## Ag1 As3 Ga4 Se2 in I-4m2, No. 119
r2SCAN+rVV10 results
formation energy from the elements: -0.5 eV atom⁻¹

## Pt1 Rh1 Sb2 in P-3m1, No. 164
OFR2 results
formation energy from the elements: -0.4 eV atom⁻¹

## V2WSi in P42/mmc
DFT-r2SCAN results
formation energy from the elements: -0.4 eV atom⁻¹

## Ba1 Hf1 O6 Ta1 Tl1 in F-43m, No. 216
DFT-r2SCAN results
formation energy from the elements: -3.1 eV atom⁻¹

## RhCu12Ga3 in P4/mmm
DFT-r2SCAN results
formation energy from the elements: -0.1 eV atom⁻¹

## Ca3 Ge1 O1 in R-3m, No. 166
DFT-HSE06 results
formation energy from the elements: -1.6 eV atom⁻¹

## Hf1 N1 Sc3 in P6_3/mmc, No. 194
DFT-r2SCAN results
formation energy from the elements: -0.8 eV atom⁻¹

## Ag2 Hg2 S4 Se1 Si1 in C2, No. 5
DFT-r2SCAN results
formation energy from the elements: -0.4 eV atom⁻¹

## Cd3 Se2 Te2 Zn1 in Pmn2_1, No. 31
r2SCAN+rVV10 results
formation energy from the elements: -0.6 eV atom⁻¹

## Be1 Ca1 Cd11 O24 Zn11 in P1, No. 1
B3LYP results
formation energy from the elements: -1.5 eV atom⁻¹

## Ge2 Se3 Zn1 in Pmmn, No. 59
DFT-r2SCAN results
formation energy from the elements: -0.4 eV atom⁻¹

## Al2 P2 S1 Zn1 in Pmn2_1, No. 31
DFT-r2SCAN results
formation energy from the elements: -0.8 eV atom⁻¹

## Ca1 Li4 O1 in P3m1, No. 156
DFT-r2SCAN results
formation energy from the elements: -1.0 eV atom⁻¹

## Cd4(NO3)F7 in Cm
HSE06+D3 results
formation energy from the elements: -1.7 eV atom⁻¹

## pyrite-type magnesium peroxide
DFT-r2SCAN results
formation energy from the elements: -1.9 eV atom⁻¹
expt.: formation enthalpy -148.9 kcal/mol (298 K)

## O18 Ra9 Sn4 in P4/m, No. 83
DFT-r2SCAN results
formation energy from the elements: -2.4 eV atom⁻¹